First-principles data

* TaWO₅(OH) [P1]: r²SCAN+rVV10 ΔEf -2.4 eV/atom
* tin(II) bromide iodide (SnIBr) [Pnma]: DFT-r2SCAN electron density-of-states effective mass 1.86 mₑ, electron effective mass in the lightest direction 0.30 mₑ, heaviest principal electron mass 0.86 mₑ, splitting between the lowest and next conduction bands at the conduction band minimum 0.18 eV, hole density-of-states effective mass 1.42 mₑ, smallest principal effective mass of holes 0.78 mₑ
* TmAg2AsS4 [P2]: DFT-r2SCAN volume per atom 21 Å³ per atom
* SnI₂·2H₂O [I4̄m2]: rev-vdW-DF2 crystallographic density Dx 3.73 g/cc, energy above the convex hull of competing phases 71 meV atom⁻¹
* Be2PdS3 [P42/mmc], temperature: 300, bands: hse06, carriers: holes, doping: 19: phonons at Γ and the response to a field (r²SCAN) low-frequency dielectric constant used as input to AMSET 8.9, effective energy of the polar optical phonons 52 meV
* CuAuTe [F4̄3m], element: Te: a learned potential, harmonic, on a structure that the potential relaxed and DFT didn't frequency of the softest zone-centre optic mode with a machine-learning interatomic potential (negative when imaginary) 68 cm-1, ML-potential frequency of the top Gamma-point phonon excluding the LO shift 115 cm-1, lowest cell-doubling zone-boundary phonon frequency (MLIP, imaginary modes shown as negative) -31 cm-1, largest imaginary phonon frequency from a machine-learning potential (given as negative, 0 if none) -31 cm-1, maximum phonon frequency (machine-learning potential) 161 cm-1
* ZnGa₂SiAs₄ [P4̄2m]: r²SCAN+rVV10 magnetization M 0.0 μB per atom
* Li₅TaSi₂O₉ [P4mm]: DFT-r2SCAN calculated bandgap 3.5 eV
* Na₂ZnGeS₄ [I4̄]: DFT-HSE06 calculated bandgap 3.6 eV
* YZnSi [P6₃/mmc]: r²SCAN+rVV10 magnetization M 0.0 μB per atom
* magnesium hydroxyfluoride (Mg(OH)F) [Pmn2₁]: DFT-HSE06 calculated bandgap 7.0 eV
* NaCu₃TiSe₄ [P4̄3m], temperature: 600, doping: 21: DFT-r2SCAN m*_cond (n-type, n = 10²¹ cm⁻³, T = 600 K) 2.30 mₑ, n-type Fermi surface complexity factor Nv*K* (10²¹ cm⁻³, 600 K) 1.4, doping-optimised n-type power factor along the most favourable axis at 600 K for a 10 fs scattering time 27.0 μW/(cm K²), inertial (conductivity) effective mass at 10²¹ holes/cm³ and 600 K 1.21 mₑ, hole complexity factor at 600 K and p = 10²¹ cm⁻³ 2.6, maximum p-type power factor along the best axis at 600 K (τ = 10 fs) 35.7 μW/(cm K²)